DFT results

DFT-LDA gives Zr2PtGe in P21/m a density of states within about 0.2 eV of the Fermi level of 0.791 states/eV per atom.
DFT (PBEsol) predicts that the (100) surface of SrScP in P4/nmm (10.4 Å film) has a density of states within about 0.2 eV of the Fermi level of 0.849 states/eV per atom.
r2SCAN meta-GGA predicts that a β-cobalt(111) slab (10.0 Å film) has a density of states within about 0.2 eV of the Fermi level of 0.703 states/eV per atom, a spin polarisation near the Fermi level of -61.61 %, a largest spin moment on one atom of 2.019 μB and an orbital moment of the most magnetic element of 0.074 μB.
r2SCAN+SOC predicts that Sc2ZrN2 in R-3m has a density of states within about 0.2 eV of the Fermi level of 0.485 states/eV per atom.
r2SCAN+SOC gives the (110) surface of Mo3GeSi5 in Imm2 (12.2 Å film) a density of states within about 0.2 eV of the Fermi level of 0.272 states/eV per atom.
HISS gives EuHg in Pm-3m a density of states within about 0.2 eV of the Fermi level of 0.484 states/eV per atom, a spin polarisation near the Fermi level of 1.22 % and a largest spin moment on one atom of 7.001 μB.
DFT (PBEsol) gives Hf4ZrC2N3 in C2/m a density of states within about 0.2 eV of the Fermi level of 0.233 states/eV per atom.
HISS gives a Zr5FePt2(010) slab in Pbam (10.3 Å film) a density of states within about 0.2 eV of the Fermi level of 0.560 states/eV per atom.
HSE06 hybrid DFT gives a La2AgCu(110) slab in Pmc21 (11.0 Å film) a density of states within about 0.2 eV of the Fermi level of 0.716 states/eV per atom.
HSE06 hybrid DFT predicts that a Sr4IrPd(001) slab in C2/c (12.8 Å film) has a density of states within about 0.2 eV of the Fermi level of 0.455 states/eV per atom.
r2SCAN meta-GGA gives a (11-20) film of CoCuSn4 (about 9 Å thick ({110} on the underlying cubic axes), with Ag for the outermost Sn) (remark: doubtful) a density of states within about 0.2 eV of the Fermi level of 0.485 states/eV per atom, a spin polarisation near the Fermi level of -5.52 % and a largest spin moment on one atom of 1.924 μB.
r2SCAN+D3(BJ)-ATM predicts that the (001) surface of IrIn2O6 in Pnnm (13.1 Å film) has a density of states within about 0.2 eV of the Fermi level of 0.516 states/eV per atom.
LDA (VWN) predicts that Pt2ZnGe2 in P-3m1 has a density of states within about 0.2 eV of the Fermi level of 0.422 states/eV per atom.
r2SCAN+D3(BJ) predicts that an atomically thin sheet of ordered SnS1.5Te0.5 in Pmc21 (2 layers) has a density of states within about 0.2 eV of the Fermi level of 0.087 states/eV per atom.
r2SCAN meta-GGA predicts that the (100) surface of PdNiP in P4/nmm (10.7 Å film) has a density of states within about 0.2 eV of the Fermi level of 0.365 states/eV per atom.
SG4 predicts that MgRu2Al3 in P4/mmm has a density of states within about 0.2 eV of the Fermi level of 0.223 states/eV per atom.